Simulation summary

| formula | space group | functional | remark | result | experiment |
|---|---|---|---|---|---|
| LiCl·2H₂O | P2₁/c | r²SCAN+rVV10 | - | hull distance 0.0 meV/atom; energy of cohesion 3.60 eV atom⁻¹; volumetric mass density 1.70 g/cc | - |
| Ca2AgZn | P21/m | r²SCAN | - | 3d-projected local density of states at the Fermi level per eV per calcium atom 0.61; 4d-projected local density of states at the Fermi level per eV per silver atom 0.031; 3d-projected local density of states at the Fermi level per eV per zinc atom 0.005 | - |
| tetragonal titanium dodecaberyllide | - | r²SCAN | metallic, and in good metals electrons carry most of the heat | Pugh's ratio B/G 0.89; longitudinal speed of sound 11.7 km s⁻¹; transverse sound velocity 7.87 km s⁻¹; average acoustic velocity 8.60 km s⁻¹; Debye temperature 1252 K; minimum lattice contribution to the thermal conductivity 3.7 W/mK | longitudinal speed of sound 11.4 km/s, transverse speed of sound 7.5 km/s |
| Ba2AlNpTe5 | Cmc21 | r²SCAN+rVV10 | - | shortest Al–Te distance 2.57 angstrom; shortest Np–Te distance 3.07 angstrom; shortest Ba–Te distance 3.43 angstrom | - |